ZrB₂ (space group P6/mmm), vacancy-mediated migration of Mg, occupying the Zr lattice site, associated with a missing Zr atom | r²SCAN | net Bader charge of the Mg atom in the transition state 1.64 e | local magnetic moment on Mg in the transition state 0 μ_B | transition-state relaxation volume 0.2 Å³ | shortest Mg-B interatomic distance at the saddle point 2.38 Å | shortest Mg-Zr interatomic distance at the saddle point 2.68 Å
zinc-blende GaAs, Mg–B defect pair (MgGa–BGa), charge -1, atom: Mg with 4 As at 2.54 to 2.56 Å, part of the defect | r²SCAN | ground-state partial charge on magnesium from Bader analysis 1.53 e